Simulation summary

Compound & Space group & Case & Theory & Result \\
\hline
Zn$_3$Cd$_3$S$_4$Se$_2$ & P3m1, No. 156 & - & MACE-MPA-0 (machine-learned potential) & ΔE$_f$ -0.69 eV per atom \\
Zn$_5$Se$_3$Te$_2$ & R3m, No. 160 & - & optB86b-vdW & electron band mass 0.08 m_e \\
SnBe$_2$SiP$_4$ & I$\bar{4}$, No. 82 & +3% biaxial strain parallel to (001), zero out-of-plane strain & vdW-DF3-opt1 & calculated direct gap E$_g$,dir 1.276 eV \\
GaIr$_2$Nb & I4/mmm, No. 139 & - & DFT (PBEsol) & Debye temperature derived from elastic moduli 314.7 K \\